Simulation summary

compound	system	theory	remark	result
bare W(100)	one impact of a neutral 25 eV He atom, incident along the normal, on a line that passes 0.35 Å from W 1.5 Å below the top and 1.87 Å from W 3.1 Å below the top, slab at 0 K, depths below the host's highest atom, negative above it	r2SCAN molecular dynamics	one trajectory, not a mean	distance from the projectile to the nearest atom at 0.4 fs 3.50 Å; distance from the projectile to the nearest atom at 2.3 fs 3.01 Å; distance from the projectile to the nearest atom at 4.1 fs 2.59 Å; distance from the projectile to the nearest atom at 6.1 fs 2.28 Å; distance from the projectile to the nearest atom at 8.1 fs 1.71 Å; distance from the projectile to the nearest atom at 10.2 fs 1.12 Å
silicon (100) (clean p(2×2) buckled-dimer starting surface, added chlorine coverage 10.2 nm⁻²)	one impact of a neutral 25 eV Ar atom, incident along the normal, aimed at a point 0.1 Å from the highest atom, which is Cl, on a line that passes 0.10 Å from Cl 1.0 Å above the top and 1.68 Å from Si at the top, slab at 0 K, depths below the host's highest atom, negative above it	r2SCAN molecular dynamics	one trajectory, not a mean	distance from the projectile to the nearest atom at 86.1 fs 3.15 Å; distance from the projectile to the nearest atom at 127 fs 3.50 Å; distance from the projectile to the nearest atom at 211 fs 3.80 Å; distance from the projectile to the nearest atom at 295 fs 3.46 Å; distance from the projectile to the nearest atom at 337 fs 3.29 Å; distance from the projectile to the nearest atom at 421 fs 3.93 Å